{"formula": "Ba₂Mg₄GeSi₃", "sg": "P4̄m2, tetragonal", "xc": "DFT (r2SCAN)", "Si 3p electron count per atom (filled states)": 4.1, "DOS-weighted average of E − EF over occupied Si 3p states [eV]": -1.68}
{"formula": "Sr₆AgIn₅", "sg": "Cmmm, orthorhombic", "xc": "DFT (r2SCAN)", "Ag 4d electron count per atom (filled states)": 9.9, "DOS-weighted average of E − EF over occupied Ag 4d states [eV]": -4.64, "In 5s electron count per atom (filled states)": 1.6, "DOS-weighted average of E − EF over occupied In 5s states [eV]": -5.16, "In 5p electron count per atom (filled states)": 2.7, "DOS-weighted average of E − EF over occupied In 5p states [eV]": -1.21}